Compound & System & Method & Remark & In 3d core-level binding energy shift relative to the In average in the defect-free film [eV] \\
\hline
amorphous InGaZnO4 quenched at 270 K/ps & In atom (with a share of the trapped electrons; neighbours O at 2.15, 2.20, 2.20 and 2.24 Å; nearest metal Zn at 2.83 Å; 1.75 Å from the defect) at an O vacancy (charge 0; the missing O was bonded to 1 In and 2 Zn; nearest metals Zn at 1.4 Å, In at 1.7 Å, Zn at 1.8 Å, In at 3.2 Å and Zn at 3.5 Å) & LAK ΔSCF on r2SCAN geometries & not checked against measurements; a learned potential made the glass; the structure isn't a minimum in HSE06 & 0.11 \\